CaMgSe2 in P4/mmm, No. 123, biaxially strained by -0.5% in the (100) plane by B3LYP => calculated direct band gap 2.692 eV
Cd6S5Te in Cm, No. 8 by GLLB-SC => calculated direct band gap 1.003 eV
2H-CuO2Y by PBE0 => calculated direct band gap 4.853 eV
MgPb4S3Se2 in I4mm, No. 107 by HSE06 => calculated direct band gap 1.228 eV
BrCN in Pmmn, No. 59, 2 GPa by rVV10 => calculated direct band gap 4.423 eV
Mg2SSe in R-3m, -3% biaxial strain in the (0001) plane, other dimensions held by HSE06 => calculated direct band gap 3.828 eV
Zn6Te5S in Cm, +2% biaxial strain in the (001) plane by HSE06+D3(BJ) => calculated direct band gap 1.173 eV, strain energy 6.867 meV/atom, mean biaxial stress (tension positive) 2.111 GPa
AgP2 in P21/c by evGW0@r2SCAN => calculated direct band gap 1.191 eV
As3B2Ga in P3m1, No. 156, in the GaB2P3 lattice by HSE06 (remark: doubtful) => calculated direct band gap 1.566 eV
O4SnZr in I-4m2, No. 119, biaxially strained by +2.4% in the (001) plane by HSE06 => calculated direct band gap 5.080 eV
KMg4Sb3 in R-3m by DD-r2SCANH => calculated direct band gap 1.785 eV
Mg5SSeTe3 in R3m, -0.8% uniaxial strain along [0001] by evGW0@r2SCAN => calculated direct band gap 3.283 eV